According to DFT-HSE06, the (010) surface plane of ordered La2Br2.5Cl0.5 (C2/m) (thickness t = 4.0 Å) (remark: doubtful: this k-mesh is coarse for a metal) has an ionization energy of 2.76 eV.
According to r²SCAN+D4, the (100) surface plane of ordered AlP0.4As0.6 (C2) (thickness t = 4.4 Å) has an ionization energy of 4.96 eV.
According to DFT-PBEsol, the (11-20) surface plane of wurtzite CdO (P63mc) (thickness t = 9.1 Å) has an ionization energy of 5.93 eV.
According to r²SCAN+D3(BJ)-ATM, the (010) surface plane of RuPSe (P21/c) (thickness t = 11.8 Å) has an ionization energy of 4.88 eV.
At the HISS level, the (001) surface plane of BaTiO3 (P21/m) (thickness t = 18.9 Å) shows an ionization energy of 6.78 eV.
At the DFT-r2SCAN level, the (010) surface plane of Sr2ScBiO6 (P21/c) (thickness t = 5.8 Å) shows an ionization energy of 5.26 eV.
According to DFT-PBEsol, the (010) surface of SnZrS3 (Pnma) (5.5 Å film) has an ionization energy of 5.76 eV.
According to DFT-PBEsol, the (100) surface plane of ordered Cd0.8Hg0.2S0.8Te0.2 (Imm2) (thickness t = 8.5 Å) has an ionization energy of 5.32 eV.
At the sX-LDA level, the (001) surface plane of RhAsS (P213) (thickness t = 14.4 Å) shows an ionization energy of 5.53 eV.
At the HSE12 level, a film, in (100) orientation, of KNa2VO4 (thickness ≈ 14 Å, indices referred to the ordered cell) shows an ionization energy of 7.55 eV.
At the DFT-PBEsol level, the (100) surface plane of Hg3STe2 (Imm2) (thickness t = 11.2 Å) shows an ionization energy of 5.04 eV.
At the DFT-HSE06 level, the (010) surface of Ca3Ga2Ge4 (C2/m) (4.1 Å film) shows an ionization energy of 3.89 eV.
According to DFT-r2SCAN, a film, in (001) orientation, of Sr5Sn2 (ca. 8 Å thick) has an ionization energy of 2.91 eV.
According to optB88-vdW, an ultrathin sheet of PtSSe (Cm) (2 layers thick) (remark: doubtful) has an ionization energy of 5.56 eV.
At the PBEsol+SOC level, a (111) film of Rb2ZrBr6 (about 12 Å thick (on the ordered crystal's own axes), with Cs for the outermost Rb) shows an ionization energy of 6.09 eV.
At the BEEF-vdW level, the (11-20) surface plane of BeZn2SeTe2 (P3m1) (thickness t = 8.2 Å) shows an ionization energy of 5.70 eV.
At the HISS level, a neutral At vacancy (next to 1 Mg and 2 Sn) in a sheet of MgSnAt4 (36-atom cell) shows an ionization energy of 5.06 eV.
At the MS-PBEl level, an ultrathin sheet of Sn3PtS8 (P2/m) (2 layers thick) shows an ionization energy of 6.48 eV.
According to N12, the (010) surface plane of Sr2ZnPBi (P21/m) (thickness t = 6.7 Å) has an ionization energy of 3.48 eV.
According to DFT-PBEsol, the (100) surface plane of ordered In0.4Ga0.2Al0.4As (C2) (thickness t = 9.2 Å) has an ionization energy of 4.71 eV.
At the DFT-PBEsol level, the (010) surface plane of ordered Cd0.8Zn0.2Se0.2Te0.8 (Cm) (thickness t = 8.9 Å) shows an ionization energy of 5.35 eV.
At the HISS level, a (010) film of NaGaO2 (about 7 Å thick, with K for the outermost Na) shows an ionization energy of 6.57 eV.
According to DFT (LDA), the (001) surface plane of CaZnO2 (Pnma) (thickness t = 5.3 Å) has an ionization energy of 6.05 eV.
At the DFT-r2SCAN level, a sheet of GeP (R3m) (2 layers) (remark: doubtful) shows an ionization energy of 5.38 eV.